bare Cu(111), surface Cu atom (bonded to 9 Cu, and to Si of the adsorbate; level with the adsorbate-free surface's top heavy atom; Cu-Cu 2.49 to 2.59 Å, Cu-adsorbate Si 2.27 Å; one of 2 alike) beside intact adsorbed SiF2, coverage 1.14 per nm²
functional: RPBE ΔSCF on r2SCAN+rVV10 geometries
remark: its lab check passed, but had no case like this
binding energy of the Cu 2p3/2 photoemission line (zero at the Fermi level, calibrated using one measured line): 933.19 eV
binding energy offset of the copper 2p3/2 photoemission peak from the substrate's own peak: 0.38 eV